DFT results

Formula, Space group, System, Functional, Remark, Result
Li2GaScO4, P2/m, -, hybrid DFT (HSE06), -, theoretical Eg (direct) 5.755 eV; Voigt–Reuss–Hill shear modulus 72.93 GPa; Young's modulus E in the Hill approximation 183.6 GPa; Voigt-Reuss-Hill Poisson ratio ν_VRH 0.259; polycrystalline longitudinal sound velocity 7.280 km/s; aggregate shear-wave velocity VS 4.154 km/s
HfZrPtSe6, P3m1, -0.5% (0001) biaxial strain, hybrid DFT (HSE06), -, theoretical Eg (direct) 1.482 eV
NaLiMgSe2, P3m1, on the lattice of NaLiMgS2, SCAN, -, theoretical Eg (direct) 3.329 eV
Sn2TiSe4S2, C2/m, -, HISS, -, theoretical Eg (direct) 1.254 eV
YHfNO2, I212121, lattice fixed to that of ScHfNO2, LAK, -, theoretical Eg (direct) 3.836 eV
Bi2O2Se, I4/mmm, -, DFT (LDA), -, theoretical Eg (direct) 1.544 eV
Li2GaO2F, P-3m1, lattice fixed to that of Li2AlO2F, DSH, -, theoretical Eg (direct) 9.133 eV
AsSeBr, P21/m, -, r²SCAN+D3(BJ), -, theoretical Eg (direct) 1.306 eV
CaMg2Se3, P-3m1, -, RS-DDH, -, theoretical Eg (direct) 3.543 eV
NaTaOCl4, C2, -2.4% (100) biaxial strain, DD-RSH-CAM, -, theoretical Eg (direct) 5.204 eV
ordered In0.5Al0.5Sb, P3m1, +1.5% (11-20) biaxial strain, HSE12s, -, theoretical Eg (direct) 0.788 eV
BiSbTe3, P2/m, at 0.5 GPa, HISS+SOC, "doubtful: the k-points may have missed a band edge, or a crossing of bands", theoretical Eg (direct) 0.363 eV